Simulation summary

Compound  Method  Log10 of the forward rate constant in s⁻¹ (200 °C)  Log10 of the forward rate constant in s⁻¹ (300 °C)  Log10 of the forward rate constant in s⁻¹ (400 °C)  Log10 of the backward rate constant in s⁻¹ (300 °C, per site at unit coverages)
breakdown of CHCCHC(C)CHC already adsorbed on ruthenium (10-11) into CCHC(C)CHC* and CH*  harmonic transition-state theory on RPBE//rev-vdW-DF2  6.1  7.3  8.1  -1.8